{"formula": "In4Ga2P5As", "sg": "P3m1", "xc": "PET-MAD-S 1.6 (machine-learned potential)", "lowest zone-center optical phonon frequency (negative if imaginary) [cm⁻¹]": 34.85}
{"formula": "IrCo₂Cu₂Al", "sg": "Imm2, No. 44", "case": "under 12 GPa", "xc": "DFT (PBEsol)", "longest Al bond length in the first coordination shell [Å]": 2.653, "volume change [%]": -5.430}
{"formula": "Ba₃HfZr₂Sb₆", "sg": "C2/m, No. 12", "xc": "DFT-LDA", "remark": "doubtful: it includes the strain energy of another functional's geometry", "heat of formation [eV atom⁻¹]": -0.8}
{"formula": "CoCu3Ni3", "sg": "Imm2", "xc": "r2SCAN meta-GGA", "remark": "doubtful: it includes the strain energy of another functional's geometry", "heat of formation [eV atom⁻¹]": 0.1}